Simulation summary

CrCuS$_2$ (P6$_3$/mmc) by HSE06 hybrid DFT → magnetization M 0.75 μB per atom
BiInSnTe$_4$, freestanding sheet by DFT-LDA → theoretical E$_g$ 0.25 eV